Calculated properties

formula, symmetry, system, theory, remark, result
ScPtAl, "Pnma, No. 62", "(001) facet, 15.0 Å slab", PBEsol, -, vacuum work function 3.62 eV
SrPdIn, "P31m, No. 157", "neutral In vacancy, 27 atoms per supercell, pure elements as reference", PBEsol, -, formation energy 1.44 eV
MoRu2Si, "P4/mmm, No. 123", "neutral Mo-on-Si antisite, supercell of 32 atoms", r²SCAN, -, "avg. 1NN radial relaxation around the defect (+ outward, − inward) 0.054 Å; maximum host-atom displacement 0.057 Å"
Nb4Ir5, "I4/mmm, No. 139", -, TM, doubtful: it includes the strain energy of another functional's geometry, E_form -0.49 eV/atom
Y6BiSe5, "C2/m, No. 12", -, r²SCAN, -, "cell parameter a 7.164 Å; lattice parameter b 12.44 Å; lattice constant c 7.195 Å; mass per unit volume 6.253 g/cc; mean nearest-neighbor separation 2.874 Å; ∠(a, c) of the conventional cell 109.6 °"
TbHO2, "P21/m, No. 11", "(010) facet, 7.3 Å slab", PBEsol+SOC, -, largest single-site spin moment (m_max) 5.783 μB; magnitude of the largest atomic orbital magnetic moment 1.615 μB
WTi3O8, "Pmm2, No. 25", "neutral F interstitial defect, 24 atoms per supercell, pure elements as reference", HSE06, doubtful: it includes the strain energy of another functional's geometry, formation energy -3.61 eV
Cr3Rh4, C2/m, "Mn substituting for Cr (next to 5 Cr and 7 Rh), 8.33% Mn", PBEsol, doubtful, cell parameter a 8.327 Å; lattice parameter b 3.660 Å; lattice constant c 5.870 Å; mean dopant–neighbour distance over the 12 closest atoms 2.600 Å; per-atom volume change ΔV/V_0 0.139 %
Co, -, "(0001) film, about 10 Å thick", LDA, -, vacuum work function 5.39 eV
HfCu4Zn4, "I4/mmm, No. 139", "(110) facet, 11.9 Å slab", PBEsol, -, DOS near E_F (about ±0.2 eV) 0.448 states/eV per atom
UB2O6, "C2, No. 5", "isolated sheet, 1L", r²SCAN+D3(BJ), -, mean nearest-neighbor separation 1.479 Å; z_max − z_min of the atomic positions 3.514 Å; cell parameter a 4.213 Å; lattice parameter b 12.64 Å
In5Ga2AlN8, P3m1, -, r²SCAN, -, calculated largest gap near E_F 0.526 eV; calculated gap between the highest occupied and lowest unoccupied levels 0.526 eV